SnGeSi4 (space group P-3m1, No. 164), neutral Si-site vacancy (V_Si) (site 3 of 4), vs. pure elements, 36 atoms/cell by DFT-PBEsol (remark: doubtful) => defect formation enthalpy ΔHf 2.6 eV